Calculated properties

1. Al$_3$Ni$_2$Pd [No. 123]: MACE-MPA-0 (machine-learned potential) volume per atom 13 Å3/atom
2. AgCs$_2$As [No. 63]: MS-PBEl volume per atom 39 Å3/atom